First-principles data

We ran r²SCAN on a neutral gallium vacancy defect (site 4 of 6) in Ga6InSb7 [P1] (28-atom supercell, referenced to the pure elements) and found that its formation energy is 2.43 eV.

When MgTiGa2 [P4/mmm] is calculated with rev-vdW-DF2, the density of states within about 0.4 eV of the Fermi level is 0.432 states/eV per atom.

We ran PBEsol on a zirconium dopant on a hafnium site in GaHfPdRu [I-4m2] (1 of 8 replaced) and found that its substitution energy is 0.08 eV.

When Sn substituting for Mg (6-fold site) in Mg2Mo3O8 [P63mc] (1 in 4) is calculated with optB86b-vdW (remark: doubtful: it includes the strain energy of another functional's geometry), the substitution energy is 3.78 eV.

We ran N12 on ordered LaP0.8As0.2 [Immm] (remark: doubtful: it includes the strain energy of another functional's geometry) and found that its formation energy is -1.46 eV per atom.

When the (100) surface of TaSn2 [Fddd] (8.4 Å film) is calculated with PBEsol, the surface energy is 1.56 J/m².

We ran HSE06 on Br5In2K3 (110) [I4/mmm] (film thickness 6.5 Å) and found that its electron affinity is 1.66 eV.

We ran PBEsol on AuZr8 (001) [I4/mmm] (film thickness 8.4 Å) and found that its work function is 3.67 eV.